Computed values

Crystal  Case  Theory  Remark  ¹¹⁵In isotropic hyperfine constant [MHz]  Axial component of the ¹¹⁵In hyperfine tensor, (A∥ − a_iso)/2 [MHz]
cubic In2O3  zinc at the indium position (Zn_In), charge 0, spin 1/2, on the In site with 6 O at a mean 2.19 Å, about C2 symmetry, nucleus: In with 6 O at 2.17 to 2.22 Å, 2.22 Å from the atom with the most spin, mean of 2 alike  DD-PBE0 on HSE06 geometries  a lower, rearranged state exists; the isotropic part lacks core polarization  -66.7  -0.82